Simulation summary

* trirutile MgTa2O6: GGA-PBEsol hole mass (harmonic mean over directions) 1.967 m_e